* NpSi2 (C2/c), point defect v_Si×, 24 atoms/cell: PBEsol mean density of states in a window of roughly ±0.4 eV centred on E_F 2.005 states/eV per atom, total spin magnetic moment of the cell 0.045 Bohr magnetons, maximum atom-resolved spin moment 3.269 Bohr magnetons
* AgCu4NiPt2 (Pmm2): HSE06 E_f -0.03 eV per atom